Simulation summary

Formula & Space group & System & Functional & ΔE$_f$ [eV] \\
\hline
HfZr$_2$N$_3$ & I4/mmm, tetragonal & neutral Zr-site vacancy, 30-atom supercell, referenced to the pure elements & PBEsol & 2.90 \\